DFT (r2SCAN) predicts that palmierite-type Sr3V2O8 has an ε∞ (isotropic average) of 3.590, a n_avg (long-wavelength limit, mean over directions) of 1.895 and a ne − no of 0.012.
DFT (r2SCAN) predicts that Na2TlBiI6 (R3) has an ε∞ (isotropic average) of 4.595 and a n_avg (long-wavelength limit, mean over directions) of 2.144.
DFT (r2SCAN) predicts that LuYO3 (P2/m) has an ε∞ (isotropic average) of 4.166 and a n_avg (long-wavelength limit, mean over directions) of 2.041.
DFT (LDA) predicts that Ca4AsSbO (I4mm) (remark: doubtful) has an ε∞ (isotropic average) of 8.775 and a n_avg (long-wavelength limit, mean over directions) of 2.962.